At the HISS + one-dimensional multiphonon theory with HSE06 coupling level, Ti on Hf's site in HfO2 (Pca21) (net spin 1 μB at charge -1 and 2 μB at charge -2) (remark: such values missed their lab check badly, and real capture can be far faster) shows a direct multiphonon capture cross-section at 300 K (electron capture at charge -1) of 3.9e-17 cm².